amorphous InGaZnO4 (cooled at 270 K/ps), O atom (neighbours Zn at 1.91 Å (which has 4 O), In at 2.11 Å (5 O), In at 2.15 Å (3 O); 3.48 Å from the defect) at an O vacancy holding one H (charge -1; as H on metal; the missing O was bonded to 2 In and 1 Ga; nearest metals Zn at 1.7 Å, In at 2.0 Å, In at 2.5 Å, Zn at 3.0 Å and Ga at 3.5 Å)
functional: HSE06 ΔSCF on r2SCAN geometries
remark: not checked against measurements; a learned potential made the glass; it may ionize in a larger cell; metals trap two of the electrons, and in HSE06 such forms are almost never as stable as charge +1; without the cell's charged background, about 0.2 eV higher per unit of positive charge
ΔBE(O 1s) relative to the O mean in the defect-free film: -1.56 eV

am-Al$_{2}$O$_{3}$ with a surface F concentration of 7.2 at./nm², O atom (bonded to H and C, and to Al of the surface) of intact adsorbed iPrOH, coverage 0.90 per nm²
functional: r2SCAN ΔSCF on r2SCAN+rVV10 geometries
remark: not checked against measurements; one small patch, and a learned potential made the glass; the surface is metastable, as it has a lower form
core-level O 1s binding-energy shift (relative to O bonded to H and C in gaseous iPrOH): 2.28 eV
initial-state part of the O 1s shift (relative to O bonded to H and C in gaseous iPrOH): 3.40 eV
final-state (screening) part of the O 1s shift (relative to O bonded to H and C in gaseous iPrOH): -1.12 eV

monoclinic Ga$_{2}$O$_{3}$, O$_{i}$-Al$_{Ga}$ associate, charge 0, on the Ga site with 6 O at 1.94 to 2.07 Å and the O site with 3 Ga at 1.84 to 1.94 Å, atom: O with 1 O at 1.46 Å, 1 Al at 1.84 Å and 1 Ga at 1.87 Å, bonded to the defect's own O
functional: HSE06 ΔSCF on r2SCAN geometries
remark: such values missed their lab check
oxygen 1s core-electron binding energy minus its value at the same site in the defect-free lattice: 1.95 eV
O 1s core-level binding energy shift relative to the average over O sites in the perfect crystal: 1.72 eV

α-cristobalite SiO$_{2}$(101) with 4.9 Q³ silanols/nm², O atom (in C6H19HfInN3O2; bonded to Hf and In; accepting an H bond from O) of the adsorbed product of the step In-O-H* + Hf(NMe2)4 → In-O-Hf(NMe2)3* + HNMe2 (earlier: InMe3 binds at O-H and loses Me as CH4, then H2O replaces the grafted group's Me with OH, releasing CH4 (twice)), coverage 0.61 per nm²
functional: PBEsol ΔSCF on r2SCAN+rVV10 geometries
remark: not checked against measurements; the product may have lower forms
O 1s CLS relative to O coordinated to 2 H in an isolated H$_{2}$O molecule: -3.74 eV

amorphous InZnO_x (In/Zn = 5/1), O atom (of those within 4 Å) whose 1s level changes most at interstitial H (charge -1)
functional: r2SCAN ΔSCF
remark: not checked against measurements; a learned potential made the glass; without the cell's charged background, about 0.2 eV higher per unit of positive charge; some sites include a lasting rearrangement of the glass; most sites probably have a lower form
mean O 1s core-level binding-energy shift over 8 sites (relative to the O mean in the defect-free film): -0.24 eV
shift in O 1s core-electron binding energy (ΔCEBE) from the O average of the film without defects, minimum of 8 sites: -0.63 eV
O 1s binding energy minus its mean over O atoms in the defect-free film, highest of 8 sites: 0.15 eV
mean shift in O 1s core-electron binding energy (ΔCEBE) across the 3 sites whose first coordination shell is 3 In, measured from the O average in the defect-free film: -0.47 eV
chemical shift of the O 1s binding energy with respect to its average in the defect-free film, averaged over the 3 O atoms bound to 3 In and 1 Zn: -0.20 eV

amorphous mixed oxide of indium, gallium and zinc in the atomic proportions 5:1:3, O atom (of those within 4 Å) whose 1s level changes most at an O vacancy holding one H (charge +1)
functional: HSE06 ΔSCF on r2SCAN geometries
remark: not checked against measurements; a learned potential made the glass; without the cell's charged background, about 0.2 eV higher per unit of positive charge; some sites aren't minima in HSE06; some sites include a lasting rearrangement of the glass
mean O 1s core-level binding-energy shift over 12 sites (relative to the O mean in the defect-free film): 0.10 eV
shift in O 1s core-electron binding energy (ΔCEBE) from the O average of the film without defects, minimum of 12 sites: -0.75 eV
O 1s binding energy minus its mean over O atoms in the defect-free film, highest of 12 sites: 0.60 eV
O 1s BE shift vs. the defect-free film's O mean (average of the 3 sites with 2 In, 1 Ga, and 1 Zn nearest neighbors): 0.37 eV
chemical shift of the O 1s binding energy with respect to its average in the defect-free film, averaged over the 3 O atoms bound to 3 In and 1 Zn: 0.09 eV

amorphous InGaO_x (In/Ga = 1/5), O atom (neighbours Ga at 1.84 Å (which has 4 O), Ga at 1.88 Å (5 O), Ga at 2.07 Å (5 O)), defect-free, quenched sample 1
functional: LAK ΔSCF on r2SCAN geometries
remark: not checked against measurements; a learned potential made the glass
ΔBE(O 1s) relative to the O mean in the defect-free film: -0.57 eV

A-La$_{2}$O$_{3}$, point defect Sb$_{La}$, charge +2, on the O site with 4 La at 2.37 to 2.45 Å, atom: O with 1 Sb at 2.07 Å and 4 La at 2.63 to 2.92 Å, 2.1 Å from the defect
functional: r2SCAN ΔSCF
remark: such values missed their lab check
oxygen 1s core-electron binding energy minus its value at the same site in the defect-free lattice: 1.03 eV
O 1s core-level binding energy shift relative to the average over O sites in the perfect crystal: 0.77 eV
initial-state O 1s binding-energy shift with respect to the corresponding site in the pristine crystal: 0.87 eV
final-state contribution to the O 1s core-level shift relative to the same site in the perfect crystal: 0.16 eV

SiO2 on Si(001) (model 3), O atom (bonded to 2 Si at 1.61 to 1.64 Å with an angle of 166°; 1.6 Å from the defect's centre; 0.3 Å into the amorphous SiO2 from the interface) at a Si dangling bond (backed by two Si and one O) (charge 0; spin moment 1 μB; 0.8 Å into the Si from the interface) in a stack
functional: HSE06 ΔSCF
remark: atoms' shifts narrowly missed their lab check; one small model of the interface; the mean of any spin-split line
change in the same atom's O 1s binding energy on introducing the defect: -0.04 eV

Si(100)(2×1) with 0.5 ML NH$_{2}$ and 0.5 ML H paired on each dimer, with NH$_{2}$ confined to one side of the row, O atom (in Cl2MoO; bonded to Mo) of reacted MoO2Cl2 (split into Cl2MoO (on N) and O (on Si)), coverage 0.85 per nm²
functional: r2SCAN ΔSCF on r2SCAN+rVV10 geometries
remark: not checked against measurements; other products may be lower
ΔBE(O 1s) vs. O bonded to Mo in MoO$_{2}$Cl$_{2}$(g): -3.54 eV
initial-state term of ΔE$_{B}$(O 1s) relative to O attached to Mo in MoO$_{2}$Cl$_{2}$ gas: -1.84 eV
core-hole screening part of the O 1s CLS relative to O bonded to Mo in an isolated MoO$_{2}$Cl$_{2}$ molecule: -1.70 eV

clean monoclinic HfO$_{2}$($\bar{1}$11) slab, O atom (bonded to C; 5.3 Å above the adsorbate-free surface's top heavy atom) of intact adsorbed Mo(CO)6, coverage 0.76 per nm²
functional: r2SCAN ΔSCF on r2SCAN+rVV10 geometries
remark: not checked against measurements
core-level O 1s binding-energy shift (relative to O bonded to C in gaseous hexacarbonylmolybdenum): -1.90 eV
initial-state part of the O 1s shift (relative to O bonded to C in gaseous hexacarbonylmolybdenum): -0.86 eV
final-state (screening) part of the O 1s shift (relative to O bonded to C in gaseous hexacarbonylmolybdenum): -1.04 eV